Computed values

HSE06 gives KSi2BO6 (P1, #1) a calculated minimum direct band gap of 7.28 eV.
HSE06 predicts that Ba(CN)2 (P42/nmc, #137) has a calculated minimum direct band gap of 6.39 eV.
HSE06 gives ordered Hg0.8Cd0.2O (C2, #5) a calculated minimum direct band gap of 2.26 eV.
HSE06 predicts that KAg2Br3 (Immm) has a calculated minimum direct band gap of 3.29 eV.
HSE06 predicts that AlPS4 (P-42c, #112) has a calculated minimum direct band gap of 3.76 eV.
HSE06 gives Sc(SO4)Br (P4/nmm, #129) a calculated minimum direct band gap of 5.30 eV.
r²SCAN+rVV10 gives the cesium gold bromide CsAuBr2 (C2/c, #15) a calculated minimum direct band gap of 2.06 eV.
PBE predicts that CsAuHg intermetallic (F-43m, #216) has a calculated minimum direct band gap of 2.23 eV.